Relaxed structures from a DFT study of these cases:
- tricarbonyl(trimethylenemethane)ruthenium adsorbed on a full inhibitor layer of benzoic acid (bound by PhCOOH → C7H5O2* + ½ H2; 5.6 per nm²) on bare TiN(100)
- the reaction Ru(tmm)(CO)3 → Ru(tmm)(CO)2* + CO* (Ru(tmm)(CO)3 = tricarbonyl(trimethylenemethane)ruthenium) at a full inhibitor layer of benzoic acid (bound by PhCOOH → C7H5O2* + ½ H2; 5.6 per nm²) on bare TiN(100)
- the reaction [C7H5O2]* + Ru(tmm)(CO)3 → [C7H5O2]Ru(tmm)(CO)2* + CO (Ru(tmm)(CO)3 = tricarbonyl(trimethylenemethane)ruthenium) at a full inhibitor layer of benzoic acid (bound by PhCOOH → C7H5O2* + ½ H2; 5.6 per nm²) on bare TiN(100)
- tricarbonyl(trimethylenemethane)ruthenium adsorbed on a full inhibitor layer of benzoic acid (bound by PhCOOH → C7H5O2* + ½ H2; 5.6 per nm²), less one molecule per cell, on bare TiN(100)
- the reaction Ru(tmm)(CO)3 → Ru(tmm)(CO)2* + CO* (Ru(tmm)(CO)3 = tricarbonyl(trimethylenemethane)ruthenium) at a full inhibitor layer of benzoic acid (bound by PhCOOH → C7H5O2* + ½ H2; 5.6 per nm²), less one molecule per cell, on bare TiN(100)
- the reaction [C7H5O2]* + Ru(tmm)(CO)3 → [C7H5O2]Ru(tmm)(CO)2* + CO (Ru(tmm)(CO)3 = tricarbonyl(trimethylenemethane)ruthenium) at a full inhibitor layer of benzoic acid (bound by PhCOOH → C7H5O2* + ½ H2; 5.6 per nm²), less one molecule per cell, on bare TiN(100)

They can include metastable forms and reference structures, such as a clean host or a free molecule. Learned potentials proposed many of the starting structures, and made any amorphous part.

A slab (C77H56N80O23RuTi80), relaxed in r2SCAN+rVV10 with the first 80 atoms held:
317
Lattice="13.3585 0 0 0 13.3585 0 0 0 32.5" pbc="T T F"
N 0 0 6
N 6.679 0 6
Ti 4.676 0.668 6
Ti 11.355 0.668 6
N 2.672 1.336 6
N 9.351 1.336 6
Ti 0.668 2.004 6
Ti 7.347 2.004 6
N 5.343 2.672 6
N 12.023 2.672 6
Ti 3.34 3.34 6
Ti 10.019 3.34 6
N 1.336 4.008 6
N 8.015 4.008 6
Ti 6.011 4.676 6
Ti 12.691 4.676 6
N 4.008 5.343 6
N 10.687 5.343 6
Ti 2.004 6.011 6
Ti 8.683 6.011 6
N 0 6.679 6
N 6.679 6.679 6
Ti 4.676 7.347 6
Ti 11.355 7.347 6
N 2.672 8.015 6
N 9.351 8.015 6
Ti 0.668 8.683 6
Ti 7.347 8.683 6
N 5.343 9.351 6
N 12.023 9.351 6
Ti 3.34 10.019 6
Ti 10.019 10.019 6
N 1.336 10.687 6
N 8.015 10.687 6
Ti 6.011 11.355 6
Ti 12.691 11.355 6
N 4.008 12.023 6
N 10.687 12.023 6
Ti 2.004 12.691 6
Ti 8.683 12.691 6
Ti 0 0 8.112
Ti 6.679 0 8.112
N 4.676 0.668 8.112
N 11.355 0.668 8.112
Ti 2.672 1.336 8.112
Ti 9.351 1.336 8.112
N 0.668 2.004 8.112
N 7.347 2.004 8.112
Ti 5.343 2.672 8.112
Ti 12.023 2.672 8.112
N 3.34 3.34 8.112
N 10.019 3.34 8.112
Ti 1.336 4.008 8.112
Ti 8.015 4.008 8.112
N 6.011 4.676 8.112
N 12.691 4.676 8.112
Ti 4.008 5.343 8.112
Ti 10.687 5.343 8.112
N 2.004 6.011 8.112
N 8.683 6.011 8.112
Ti 0 6.679 8.112
Ti 6.679 6.679 8.112
N 4.676 7.347 8.112
N 11.355 7.347 8.112
Ti 2.672 8.015 8.112
Ti 9.351 8.015 8.112
N 0.668 8.683 8.112
N 7.347 8.683 8.112
Ti 5.343 9.351 8.112
Ti 12.023 9.351 8.112
N 3.34 10.019 8.112
N 10.019 10.019 8.112
Ti 1.336 10.687 8.112
Ti 8.015 10.687 8.112
N 6.011 11.355 8.112
N 12.691 11.355 8.112
Ti 4.008 12.023 8.112
Ti 10.687 12.023 8.112
N 2.004 12.691 8.112
N 8.683 12.691 8.112
Ti 4.672 0.662 10.226
Ti 11.354 0.662 10.217
N 2.671 1.333 10.244
Ti 0.669 2.002 10.211
Ti 7.346 2.008 10.231
N 12.019 2.672 10.235
Ti 3.34 3.34 10.23
Ti 10.015 3.344 10.227
Ti 6.012 4.671 10.229
Ti 12.691 4.68 10.212
N 4.008 5.34 10.249
Ti 2.007 6.008 10.222
Ti 8.692 6.012 10.225
N 0.003 6.684 10.238
Ti 4.682 7.343 10.236
Ti 11.355 7.359 10.218
N 9.353 8.022 10.248
Ti 0.67 8.685 10.231
Ti 7.348 8.679 10.222
Ti 3.346 10.003 10.234
Ti 10.019 10.036 10.228
N 1.335 10.68 10.246
Ti 6.003 11.359 10.231
Ti 12.684 11.353 10.238
Ti 2.004 12.679 10.217
Ti 8.675 12.697 10.234
N 6.674 0.003 10.263
N 9.349 1.339 10.253
N 5.341 2.669 10.257
N 1.337 4.006 10.263
N 8.017 4.01 10.254
N 10.69 5.347 10.265
N 6.684 6.674 10.26
N 2.675 8.009 10.269
N 5.348 9.348 10.261
N 12.022 9.357 10.267
N 8.01 10.691 10.254
N 4.004 12.015 10.266
N 10.684 12.029 10.263
N -0.001 13.354 10.257
N 0.669 2.003 12.234
N 12.689 4.677 12.236
N 11.357 7.362 12.246
N 2.005 12.676 12.24
N 4.641 0.652 12.296
N 11.381 0.679 12.28
Ti 2.678 1.34 12.347
N 7.367 2.018 12.303
Ti 12.007 2.665 12.327
N 10.026 3.35 12.348
N 5.993 4.659 12.296
N 1.98 5.994 12.289
N 8.723 6.027 12.295
Ti 0.019 6.697 12.332
N 4.712 7.347 12.312
N 0.668 8.678 12.347
N 7.367 8.659 12.285
N 3.363 9.975 12.299
N 9.999 10.06 12.291
Ti 1.316 10.66 12.344
N 5.984 11.379 12.302
N 8.649 12.691 12.306
Ti 0.021 0.002 12.374
Ti 6.648 0.016 12.383
Ti 9.343 1.339 12.36
Ti 5.343 2.676 12.368
N 3.327 3.333 12.355
Ti 1.304 3.989 12.393
Ti 8.039 4.013 12.361
Ti 3.997 5.324 12.352
Ti 10.723 5.365 12.397
Ti 6.689 6.659 12.374
Ti 2.703 7.995 12.392
Ti 9.349 8.02 12.353
Ti 5.372 9.34 12.38
Ti 11.996 9.362 12.396
Ti 8.011 10.71 12.36
N 12.685 11.36 12.369
Ti 3.978 11.995 12.392
Ti 10.689 12.049 12.386
O 2.409 1.183 14.33
O 12.241 2.778 14.288
O 3.844 5.588 14.336
O 13.148 6.599 14.296
O 9.59 8.211 14.339
O 1.615 10.739 14.304
O 0.4 0.178 14.38
O 6.438 0.347 14.415
O 9.506 1.049 14.357
O 5.482 2.386 14.391
O 0.872 3.805 14.437
O 7.916 4.322 14.365
O 11.137 5.612 14.445
O 6.876 6.321 14.408
O 11.583 9.239 14.441
O 5.735 9.49 14.395
O 7.702 10.583 14.361
O 10.519 12.397 14.426
O 2.897 7.626 14.47
O 3.615 11.749 14.46
C 1.425 0.672 14.944
C 9.985 0.049 14.971
C 5.941 1.365 14.983
C 13.185 3.3 14.954
C 7.416 5.319 14.965
C 12.159 6.163 14.961
C 3.37 6.57 14.981
C 10.529 8.779 14.975
C 6.723 10.048 14.961
C 2.612 11.161 14.963
H 0.732 9.772 16.197
H 11.051 2.424 16.291
H 3.647 4.285 16.279
H 0.826 7.271 16.323
C 1.493 0.662 16.419
H 8.473 1.687 16.41
C 13.001 3.285 16.42
C 7.481 5.292 16.447
C 12.267 6.327 16.426
H 8.521 7.773 16.418
C 10.361 8.86 16.448
C 6.742 10.089 16.442
C 2.503 10.943 16.426
C 9.889 0.095 16.453
C 5.886 1.369 16.471
H 3.292 1.812 16.485
H 9.001 3.79 16.481
C 3.389 6.397 16.46
H 8.436 11.387 16.543
H 5.677 3.491 16.637
H 5.065 8.802 16.613
H 6.143 12.623 16.6
H 13.051 12.906 16.616
H 5.987 6.795 16.689
H 1.514 4.198 16.817
H 10.371 5.452 16.801
H 12.19 9.907 16.77
H 11.258 11.855 16.773
H 3.077 8.458 16.934
C 1.416 10.213 16.911
H 4.233 12.071 16.92
C 9.035 1.019 17.046
C 11.825 2.772 16.961
C 3.549 5.111 16.973
C 0.045 6.915 16.98
C 9.255 8.256 17.046
C 2.541 1.303 17.073
C 8.368 4.428 17.085
C 7.697 10.847 17.116
C 0.496 0.028 17.154
C 5.985 0.171 17.164
C 5.748 2.56 17.18
C 6.659 6.123 17.201
C 5.801 9.368 17.164
C 11.324 9.47 17.246
C 0.627 3.78 17.262
C 11.247 5.886 17.257
C 3.247 7.469 17.334
C 3.415 11.491 17.315
C 10.628 12.589 17.252
C 11.67 2.725 18.334
C 3.527 4.899 18.342
C 1.248 10.054 18.274
C 8.907 1.066 18.424
C 0.15 7.022 18.356
C 9.116 8.277 18.422
C 0.548 0.028 18.536
C 5.898 0.15 18.547
C 2.584 1.301 18.456
C 8.46 4.429 18.468
C 5.811 9.396 18.55
C 7.691 10.889 18.499
C 5.73 2.544 18.568
C 0.466 3.734 18.635
C 11.352 6.014 18.629
C 6.719 6.087 18.586
H 0.41 9.483 18.642
C 11.169 9.498 18.623
C 10.529 12.667 18.634
H 3.573 3.89 18.722
C 3.287 7.258 18.705
C 3.246 11.324 18.681
H 10.77 2.317 18.758
H 1.034 7.45 18.794
H 8.23 1.775 18.872
H 8.256 7.816 18.878
H 3.387 1.802 18.971
H 9.186 3.795 18.959
H 8.433 11.475 19.016
H 5.674 3.479 19.109
H 5.078 8.833 19.107
H 5.965 12.567 19.071
H 13.127 12.897 19.105
C 9.662 0.218 19.223
C 1.595 0.664 19.189
C 12.67 3.191 19.174
C 7.635 5.256 19.218
C 3.41 5.972 19.213
C 12.489 6.577 19.182
H 6.078 6.736 19.166
C 10.063 8.907 19.213
H 11.922 9.97 19.243
C 6.752 10.162 19.219
C 2.163 10.606 19.163
C 5.78 1.336 19.253
H 1.242 4.123 19.282
H 10.542 5.678 19.263
H 11.1 11.99 19.254
H 3.154 8.099 19.376
H 3.95 11.775 19.368
H 2.019 10.489 20.233
H 9.574 0.27 20.303
H 1.634 0.675 20.273
H 5.736 1.318 20.337
H 12.541 3.144 20.25
H 7.724 5.271 20.298
H 3.388 5.807 20.285
H 12.583 6.67 20.259
H 9.946 8.925 20.292
H 6.762 10.185 20.304
O 3.301 3.024 21.255
O 8.02 2.709 21.474
C 4.215 3.395 21.834
O 5.841 6.846 21.815
C 7.117 3.209 21.966
C 5.782 5.767 22.189
Ru 5.663 4.005 22.925
H 4.55 1.892 24.488
C 5.501 2.409 24.488
H 6.382 1.784 24.569
H 3.432 4.08 24.704
C 4.408 4.549 24.698
C 6.814 4.408 24.804
H 7.725 3.83 24.891
H 4.432 5.603 24.945
C 5.558 3.748 24.985
H 6.891 5.459 25.052

A slab (C77H56N80O23RuTi80), relaxed in r2SCAN+rVV10 with the first 80 atoms held:
317
Lattice="13.3585 0 0 0 13.3585 0 0 0 32.5" pbc="T T F"
N 0 0 6
N 6.679 0 6
Ti 4.676 0.668 6
Ti 11.355 0.668 6
N 2.672 1.336 6
N 9.351 1.336 6
Ti 0.668 2.004 6
Ti 7.347 2.004 6
N 5.343 2.672 6
N 12.023 2.672 6
Ti 3.34 3.34 6
Ti 10.019 3.34 6
N 1.336 4.008 6
N 8.015 4.008 6
Ti 6.011 4.676 6
Ti 12.691 4.676 6
N 4.008 5.343 6
N 10.687 5.343 6
Ti 2.004 6.011 6
Ti 8.683 6.011 6
N 0 6.679 6
N 6.679 6.679 6
Ti 4.676 7.347 6
Ti 11.355 7.347 6
N 2.672 8.015 6
N 9.351 8.015 6
Ti 0.668 8.683 6
Ti 7.347 8.683 6
N 5.343 9.351 6
N 12.023 9.351 6
Ti 3.34 10.019 6
Ti 10.019 10.019 6
N 1.336 10.687 6
N 8.015 10.687 6
Ti 6.011 11.355 6
Ti 12.691 11.355 6
N 4.008 12.023 6
N 10.687 12.023 6
Ti 2.004 12.691 6
Ti 8.683 12.691 6
Ti 0 0 8.112
Ti 6.679 0 8.112
N 4.676 0.668 8.112
N 11.355 0.668 8.112
Ti 2.672 1.336 8.112
Ti 9.351 1.336 8.112
N 0.668 2.004 8.112
N 7.347 2.004 8.112
Ti 5.343 2.672 8.112
Ti 12.023 2.672 8.112
N 3.34 3.34 8.112
N 10.019 3.34 8.112
Ti 1.336 4.008 8.112
Ti 8.015 4.008 8.112
N 6.011 4.676 8.112
N 12.691 4.676 8.112
Ti 4.008 5.343 8.112
Ti 10.687 5.343 8.112
N 2.004 6.011 8.112
N 8.683 6.011 8.112
Ti 0 6.679 8.112
Ti 6.679 6.679 8.112
N 4.676 7.347 8.112
N 11.355 7.347 8.112
Ti 2.672 8.015 8.112
Ti 9.351 8.015 8.112
N 0.668 8.683 8.112
N 7.347 8.683 8.112
Ti 5.343 9.351 8.112
Ti 12.023 9.351 8.112
N 3.34 10.019 8.112
N 10.019 10.019 8.112
Ti 1.336 10.687 8.112
Ti 8.015 10.687 8.112
N 6.011 11.355 8.112
N 12.691 11.355 8.112
Ti 4.008 12.023 8.112
Ti 10.687 12.023 8.112
N 2.004 12.691 8.112
N 8.683 12.691 8.112
Ti 4.671 0.661 10.224
Ti 11.354 0.662 10.217
N 2.671 1.334 10.244
Ti 0.668 2.001 10.211
Ti 7.346 2.008 10.231
N 12.019 2.673 10.236
Ti 3.34 3.341 10.229
Ti 10.015 3.344 10.227
Ti 6.012 4.671 10.228
Ti 12.692 4.68 10.211
N 4.008 5.341 10.25
Ti 2.007 6.008 10.221
Ti 8.693 6.013 10.224
N 0.003 6.684 10.238
Ti 4.683 7.343 10.235
Ti 11.355 7.358 10.217
N 9.353 8.022 10.248
Ti 0.67 8.685 10.23
Ti 7.348 8.679 10.22
Ti 3.347 10.003 10.232
Ti 10.019 10.036 10.227
N 1.335 10.68 10.247
Ti 6.003 11.36 10.229
Ti 12.684 11.354 10.238
Ti 2.003 12.68 10.217
Ti 8.674 12.697 10.234
N 6.674 0.004 10.263
N 9.35 1.339 10.254
N 5.342 2.668 10.256
N 1.337 4.005 10.263
N 8.017 4.011 10.254
N 10.691 5.347 10.265
N 6.684 6.674 10.26
N 2.675 8.009 10.268
N 5.349 9.348 10.261
N 12.022 9.357 10.268
N 8.01 10.691 10.254
N 4.003 12.015 10.265
N 10.684 12.029 10.263
N 0 13.354 10.258
N 0.669 2.003 12.234
N 12.689 4.678 12.235
N 11.357 7.363 12.246
N 2.004 12.677 12.239
N 4.641 0.653 12.293
N 11.38 0.68 12.28
Ti 2.679 1.341 12.345
N 7.367 2.018 12.302
Ti 12.006 2.665 12.329
N 10.026 3.351 12.348
N 5.993 4.659 12.295
N 1.98 5.994 12.287
N 8.723 6.028 12.293
Ti 0.019 6.698 12.331
N 4.712 7.348 12.311
N 0.668 8.679 12.346
N 7.366 8.66 12.284
N 3.363 9.976 12.298
N 10 10.06 12.29
Ti 1.316 10.66 12.345
N 5.984 11.379 12.3
N 8.649 12.691 12.304
Ti 0.023 0.003 12.377
Ti 6.648 0.015 12.383
Ti 9.342 1.339 12.362
Ti 5.344 2.676 12.368
N 3.328 3.334 12.353
Ti 1.304 3.989 12.393
Ti 8.039 4.013 12.361
Ti 3.996 5.324 12.353
Ti 10.724 5.366 12.398
Ti 6.688 6.659 12.374
Ti 2.703 7.996 12.392
Ti 9.348 8.021 12.353
Ti 5.372 9.341 12.381
Ti 11.995 9.362 12.397
Ti 8.01 10.709 12.359
N 12.686 11.36 12.368
Ti 3.978 11.995 12.391
Ti 10.689 12.049 12.387
O 2.412 1.187 14.324
O 12.24 2.779 14.291
O 3.84 5.59 14.339
O 13.15 6.6 14.295
O 9.589 8.212 14.338
O 1.618 10.74 14.306
O 0.404 0.183 14.387
O 6.437 0.346 14.417
O 9.502 1.049 14.363
O 5.482 2.386 14.389
O 0.872 3.805 14.436
O 7.918 4.324 14.365
O 11.139 5.616 14.446
O 6.877 6.322 14.406
O 11.582 9.24 14.445
O 5.734 9.491 14.396
O 7.701 10.584 14.359
O 10.517 12.398 14.421
O 2.895 7.629 14.464
O 3.616 11.755 14.455
C 1.429 0.682 14.946
C 9.986 0.049 14.972
C 5.944 1.367 14.983
C 13.184 3.304 14.955
C 7.418 5.321 14.964
C 12.161 6.169 14.961
C 3.367 6.575 14.98
C 10.527 8.78 14.977
C 6.721 10.052 14.961
C 2.612 11.171 14.962
H 0.725 9.81 16.213
H 11.048 2.442 16.302
H 3.654 4.302 16.301
H 0.822 7.294 16.315
C 1.503 0.693 16.42
H 8.486 1.678 16.446
C 13.001 3.298 16.421
C 7.485 5.297 16.445
C 12.268 6.342 16.425
H 8.502 7.79 16.405
C 10.353 8.858 16.449
C 6.741 10.1 16.442
C 2.503 10.971 16.427
C 9.907 0.089 16.454
C 5.897 1.38 16.471
H 3.313 1.824 16.455
H 9.005 3.795 16.482
C 3.387 6.414 16.459
H 8.439 11.395 16.529
H 5.677 3.502 16.616
H 5.064 8.816 16.627
H 6.162 12.636 16.62
H 13.046 12.965 16.648
H 5.989 6.799 16.683
H 11.283 11.848 16.739
H 1.519 4.206 16.807
H 10.374 5.465 16.806
H 12.192 9.883 16.787
H 3.065 8.478 16.909
C 1.413 10.252 16.922
H 4.241 12.095 16.906
C 11.824 2.793 16.968
C 3.552 5.135 16.986
C 0.044 6.937 16.975
C 9.238 8.264 17.039
C 9.061 1.008 17.067
C 2.563 1.331 17.057
C 8.373 4.435 17.085
C 7.7 10.86 17.108
C 0.504 0.082 17.172
C 6.006 0.19 17.176
C 5.758 2.578 17.168
C 6.661 6.128 17.197
C 5.801 9.385 17.171
C 10.66 12.578 17.235
C 0.631 3.796 17.258
C 11.249 5.903 17.258
C 3.24 7.495 17.321
C 11.318 9.455 17.255
C 3.419 11.525 17.308
C 11.672 2.76 18.343
C 1.247 10.105 18.287
C 8.959 1.047 18.448
C 2.619 1.347 18.44
C 3.531 4.938 18.357
C 0.148 7.055 18.35
C 9.089 8.284 18.413
C 8.465 4.44 18.468
C 7.698 10.913 18.49
C 0.567 0.102 18.553
C 5.928 0.183 18.559
C 5.751 2.577 18.557
C 0.472 3.762 18.631
C 11.355 6.038 18.63
C 6.721 6.096 18.582
C 5.816 9.423 18.557
C 11.155 9.478 18.632
C 10.589 12.649 18.618
H 3.584 3.934 18.749
C 3.28 7.3 18.695
H 0.408 9.542 18.663
C 3.253 11.371 18.676
H 10.77 2.36 18.772
H 1.029 7.493 18.784
H 3.432 1.844 18.94
H 8.288 1.752 18.914
H 8.221 7.834 18.863
H 9.191 3.807 18.961
H 8.442 11.502 19.002
H 5.693 3.516 19.089
H 5.083 8.864 19.12
H 6.004 12.606 19.092
H 13.142 12.994 19.136
C 9.733 0.198 19.228
C 1.627 0.732 19.189
C 12.674 3.229 19.176
C 7.64 5.269 19.215
C 3.41 6.02 19.217
C 12.491 6.607 19.179
H 6.079 6.746 19.159
C 10.038 8.9 19.213
C 6.759 10.193 19.218
C 2.167 10.663 19.168
H 11.174 11.972 19.223
C 5.814 1.377 19.253
H 1.251 4.153 19.274
H 10.547 5.703 19.267
H 11.911 9.934 19.259
H 3.144 8.148 19.355
H 3.961 11.826 19.357
H 2.026 10.557 20.239
H 9.667 0.245 20.31
H 1.675 0.758 20.272
H 5.778 1.37 20.338
H 12.545 3.193 20.253
H 7.729 5.287 20.295
H 3.389 5.867 20.291
H 12.585 6.708 20.256
H 9.914 8.916 20.291
H 6.772 10.224 20.303
O 3.317 3.071 21.249
O 8.013 2.761 21.541
C 4.217 3.468 21.832
O 5.859 6.931 21.755
C 7.111 3.281 22.014
C 5.788 5.858 22.148
Ru 5.647 4.116 22.928
H 4.491 2.067 24.546
C 5.446 2.577 24.545
H 6.321 1.951 24.666
H 3.384 4.268 24.661
C 4.363 4.73 24.657
C 6.766 4.58 24.812
H 7.671 3.999 24.939
H 4.389 5.793 24.865
C 5.502 3.934 24.994
H 6.846 5.638 25.024

A slab (C70H51N80O21RuTi80), relaxed in r2SCAN+rVV10 with the first 80 atoms held:
303
Lattice="13.3585 0 0 0 13.3585 0 0 0 32.5" pbc="T T F"
N 0 0 6
N 6.679 0 6
Ti 4.676 0.668 6
Ti 11.355 0.668 6
N 2.672 1.336 6
N 9.351 1.336 6
Ti 0.668 2.004 6
Ti 7.347 2.004 6
N 5.343 2.672 6
N 12.023 2.672 6
Ti 3.34 3.34 6
Ti 10.019 3.34 6
N 1.336 4.008 6
N 8.015 4.008 6
Ti 6.011 4.676 6
Ti 12.691 4.676 6
N 4.008 5.343 6
N 10.687 5.343 6
Ti 2.004 6.011 6
Ti 8.683 6.011 6
N 0 6.679 6
N 6.679 6.679 6
Ti 4.676 7.347 6
Ti 11.355 7.347 6
N 2.672 8.015 6
N 9.351 8.015 6
Ti 0.668 8.683 6
Ti 7.347 8.683 6
N 5.343 9.351 6
N 12.023 9.351 6
Ti 3.34 10.019 6
Ti 10.019 10.019 6
N 1.336 10.687 6
N 8.015 10.687 6
Ti 6.011 11.355 6
Ti 12.691 11.355 6
N 4.008 12.023 6
N 10.687 12.023 6
Ti 2.004 12.691 6
Ti 8.683 12.691 6
Ti 0 0 8.112
Ti 6.679 0 8.112
N 4.676 0.668 8.112
N 11.355 0.668 8.112
Ti 2.672 1.336 8.112
Ti 9.351 1.336 8.112
N 0.668 2.004 8.112
N 7.347 2.004 8.112
Ti 5.343 2.672 8.112
Ti 12.023 2.672 8.112
N 3.34 3.34 8.112
N 10.019 3.34 8.112
Ti 1.336 4.008 8.112
Ti 8.015 4.008 8.112
N 6.011 4.676 8.112
N 12.691 4.676 8.112
Ti 4.008 5.343 8.112
Ti 10.687 5.343 8.112
N 2.004 6.011 8.112
N 8.683 6.011 8.112
Ti 0 6.679 8.112
Ti 6.679 6.679 8.112
N 4.676 7.347 8.112
N 11.355 7.347 8.112
Ti 2.672 8.015 8.112
Ti 9.351 8.015 8.112
N 0.668 8.683 8.112
N 7.347 8.683 8.112
Ti 5.343 9.351 8.112
Ti 12.023 9.351 8.112
N 3.34 10.019 8.112
N 10.019 10.019 8.112
Ti 1.336 10.687 8.112
Ti 8.015 10.687 8.112
N 6.011 11.355 8.112
N 12.691 11.355 8.112
Ti 4.008 12.023 8.112
Ti 10.687 12.023 8.112
N 2.004 12.691 8.112
N 8.683 12.691 8.112
Ti 11.345 0.647 10.214
Ti 4.664 0.667 10.226
N 2.674 1.337 10.247
Ti 0.679 1.975 10.203
Ti 7.344 2.006 10.239
N 12.019 2.672 10.226
Ti 3.366 3.342 10.228
Ti 9.993 3.337 10.225
N 1.339 4.008 10.227
Ti 6.013 4.673 10.241
Ti 12.68 4.705 10.204
N 10.684 5.343 10.246
Ti 2.013 6.033 10.217
Ti 8.693 6.013 10.226
Ti 4.685 7.34 10.237
Ti 11.357 7.355 10.219
Ti 0.665 8.677 10.238
Ti 7.351 8.677 10.228
Ti 3.342 10.005 10.229
Ti 10.017 10.032 10.227
Ti 6.007 11.359 10.226
Ti 12.696 11.359 10.235
Ti 2.003 12.683 10.219
Ti 8.674 12.698 10.234
N 6.673 0.004 10.257
N 9.348 1.335 10.267
N 5.347 2.669 10.267
N 8.011 4.01 10.261
N 4.011 5.344 10.266
N 0.002 6.685 10.258
N 6.685 6.674 10.263
N 2.675 8.016 10.254
N 9.355 8.021 10.258
N 5.348 9.348 10.26
N 12.024 9.357 10.257
N 1.336 10.68 10.258
N 8.01 10.689 10.259
N 4.004 12.017 10.259
N 10.684 12.021 10.251
N 13.357 13.352 10.256
Ti 12.018 2.675 12.195
Ti 1.339 4.004 12.197
N 4.637 0.655 12.292
N 11.381 0.688 12.281
N 0.647 2.039 12.271
N 7.373 2.015 12.311
N 12.708 4.639 12.274
N 5.984 4.663 12.312
N 1.977 5.991 12.287
N 8.72 6.024 12.293
N 4.71 7.35 12.308
N 11.366 7.345 12.251
N 7.372 8.658 12.299
N 3.359 9.988 12.295
N 10.001 10.052 12.291
N 5.988 11.378 12.295
N 1.993 12.694 12.251
N 8.65 12.69 12.307
Ti 0.011 0.009 12.374
Ti 6.661 0.01 12.368
Ti 2.658 1.338 12.352
Ti 9.358 1.33 12.392
Ti 5.324 2.67 12.391
N 3.327 3.344 12.364
N 10.031 3.334 12.358
Ti 8.032 4.002 12.377
Ti 4.003 5.349 12.389
Ti 10.696 5.342 12.353
Ti 6.703 6.667 12.381
Ti 13.344 6.665 12.38
Ti 2.67 8.005 12.363
Ti 9.37 8.03 12.371
N 0.667 8.676 12.365
Ti 5.357 9.341 12.373
Ti 12.03 9.368 12.366
Ti 1.334 10.673 12.371
Ti 8.002 10.697 12.371
N 12.693 11.361 12.361
Ti 3.99 12.011 12.374
Ti 10.685 12.032 12.356
O 2.287 1.303 14.341
O 11.035 5.393 14.347
O 10.545 12.32 14.344
O 0.265 0.326 14.423
O 6.495 0.305 14.367
O 5.467 2.306 14.418
O 7.868 4.33 14.378
O 3.786 5.687 14.437
O 13.071 6.338 14.426
O 6.878 6.351 14.403
O 2.825 7.722 14.361
O 9.723 8.169 14.389
O 11.723 9.199 14.362
O 5.682 9.505 14.386
O 7.682 10.538 14.388
O 1.647 10.854 14.362
O 3.643 11.889 14.401
O 9.615 1.007 14.453
C 1.213 0.99 14.942
C 5.978 1.291 14.976
C 7.356 5.325 14.973
C 12.103 5.709 14.956
C 3.296 6.723 14.979
C 10.769 8.61 14.953
C 6.683 10.016 14.969
C 2.602 11.435 14.962
C 10.126 13.333 14.979
H 2.602 2.957 16.042
C 1.11 1.455 16.344
H 10.299 4.299 16.314
C 12.19 5.297 16.377
C 10.919 8.408 16.412
H 2.192 8.666 16.441
H 12.938 9.104 16.428
H 0.448 10.863 16.401
H 11.011 11.247 16.35
C 2.453 11.591 16.43
C 5.986 1.227 16.459
H 8.056 3.266 16.502
C 7.33 5.271 16.456
C 3.245 6.8 16.463
C 6.687 9.999 16.454
H 7.33 12.92 16.5
C 10.268 13.251 16.458
H 8.971 7.572 16.646
H 4.621 9.47 16.591
H 8.755 10.518 16.597
H 4.647 2.866 16.694
H 0.719 6.237 16.715
H 6.537 7.248 16.687
H 4.401 12.426 16.727
H 9.618 1.892 16.844
C 1.961 2.476 16.771
H 4.294 4.966 16.764
H 12.922 0.086 16.898
C 11.143 4.564 16.938
C 12.124 8.735 17.037
C 1.254 11.207 17.034
C 10.74 12.059 17.013
C 6.755 0.255 17.099
C 7.753 4.113 17.105
C 2.626 7.897 17.069
C 5.521 9.689 17.15
C 0.232 0.86 17.245
C 5.228 2.119 17.213
C 13.28 5.661 17.161
C 6.89 6.363 17.202
C 9.887 7.841 17.151
C 7.859 10.283 17.154
C 3.479 12.123 17.206
C 9.957 0.965 17.288
C 3.802 5.798 17.25
C 1.969 2.853 18.1
C 11.187 4.218 18.277
H 2.607 3.663 18.424
C 12.277 8.525 18.396
C 1.098 11.32 18.405
C 10.865 11.929 18.387
C 6.778 0.192 18.484
C 7.752 4.05 18.489
C 13.316 5.314 18.502
C 10.047 7.62 18.51
C 2.573 7.988 18.45
C 5.522 9.684 18.536
C 7.866 10.243 18.54
C 0.265 1.226 18.583
C 5.231 2.036 18.597
C 3.752 5.896 18.635
C 6.904 6.304 18.588
C 3.319 12.238 18.58
C 10.09 0.833 18.664
H 10.362 3.674 18.716
H 11.217 10.991 18.8
H 13.221 8.749 18.875
H 2.113 8.854 18.911
H 0.159 11.048 18.867
C 1.145 2.209 19.013
H 8.047 3.134 18.985
H 7.388 12.805 18.973
C 12.269 4.595 19.062
H 0.805 5.611 19.108
H 9.245 7.163 19.073
C 11.236 7.969 19.135
H 4.607 9.473 19.072
H 8.787 10.438 19.077
C 6.016 1.081 19.233
H 4.63 2.72 19.182
H 4.219 5.132 19.245
C 7.338 5.15 19.233
C 3.14 6.987 19.236
H 6.566 7.158 19.161
C 6.695 9.955 19.232
C 2.135 11.83 19.181
H 4.126 12.642 19.176
C 10.534 12.996 19.215
H 12.969 0.731 19.288
H 9.846 1.662 19.317
H 1.17 2.495 20.059
H 12.295 4.325 20.112
H 11.371 7.771 20.194
H 6.033 1.025 20.317
H 7.347 5.109 20.317
H 3.11 7.064 20.318
H 6.691 9.942 20.317
H 2.006 11.93 20.253
H 10.637 12.904 20.291
O 12.248 10.548 21.224
O 8.443 7.757 21.451
O 7.929 12.43 21.488
C 11.237 10.428 21.748
C 8.901 8.711 21.884
C 8.581 11.591 21.913
Ru 9.632 10.243 22.772
C 10.559 9.117 24.473
H 11.637 9.209 24.523
C 10.292 11.515 24.493
H 11.364 11.662 24.544
H 10.16 8.12 24.607
C 8.353 10.084 24.603
H 9.684 12.398 24.643
H 7.904 9.108 24.741
C 9.754 10.238 24.846
H 7.7 10.934 24.756
